LDA gives NbSi₃C₄ in R3m a density of states within about 0.2 eV of the Fermi energy of 0.400 states/eV per atom.
rigid-ion Morse (force field) predicts that layered LiCrO2 in R-3m (-1.6% uniaxial strain along [0001]) (remark: not the ground state) has an E_strained − E_unstrained of 1.192 meV/atom and a uniaxial stress (tension positive) of -2.708 GPa.
MACE-MPA-0 (machine-learned potential) gives InGa₆Sb₇ in R3m a frequency of the lowest Γ-point optical mode (negative values denote imaginary frequencies) of 23.53 cm-1.
HSE06 gives SrLi₂Pt in Cmcm an atomic volume of 22.9 Å3/atom.
PBEsol gives Mn₂Fe₃Pt₃ in R3m (at a pressure of 3 GPa) a ΔV/V of -1.496 %.
HSE06 predicts that Pb3O4 in P21/c has a theoretical band gap Eg of 2.71 eV. Measurements on Pb3O4 (red lead, P42/mbc) find a band gap of 2.14 eV.
PBEsol predicts that CoNiPt₂ in Pmmm (Pmmm chemical order, 50% hetero-pairs) has an atomic volume of 12.9 Å3/atom.
SevenNet-0 (machine-learned potential) gives InPbTe₂ in P4/mmm (remark: without LO-TO splitting) a highest optical phonon frequency at Γ of 75 cm-1.
GFN1-xTB (tight binding) predicts that TiPt2S2Se4 in P3m1 (remark: doubtful: it relaxed to a cell whose proportions differ from the given one's by over 8%; without LO-TO splitting) has a highest optical phonon frequency at Γ of 272 cm-1.
G0W0+BSE predicts that CsCN₅O₂ in Cc has a binding energy of the lowest Q = 0 exciton of 3.880 eV and a lowest bright exciton energy of 4.943 eV.
r2SCAN+rVV10 predicts that MoRuSi in P6̄m2 has an atomic volume of 13.9 Å3/atom.
PBEsol gives LaScP2 in R-3m an atomic volume of 22.2 Å3/atom.
HSE06 predicts that Mg₂SnSiAs₄ in I4̄ (+2% equibiaxial strain in (100), other strain components zero) has an average nearest-neighbor distance of 2.483 Å, a minimum first-shell distance around Mg of 2.639 Å and a longest center-to-vertex distance in the Mg coordination polyhedron of 2.677 Å.
rSCAN gives MgAg₂SnS₄ in P4̄2m (remark: doubtful: it includes the strain energy of another functional's geometry) a ΔHf of -0.67 eV atom⁻¹.
PBEsol predicts that CdHg3Pb2Si2P8 in C2 has an atomic volume of 23.7 Å3/atom.
LDA predicts that ordered InAs₀.₅P₀.₅ in Imma (remark: doubtful: it includes the strain energy of another functional's geometry) has an energy per atom referenced to the P4/nmm atomic arrangement of 0.572 meV/atom.